Computed values

In2GaAlAs4 (Pmm2) was studied in PET-OMat-S (machine-learned potential), where its mean atomic volume equals 26.5 Å3/atom.
Within GGA-PBEsol, CoNi4Al5 (P4/mmm) is found to have a mean atomic volume of 11.6 Å3/atom.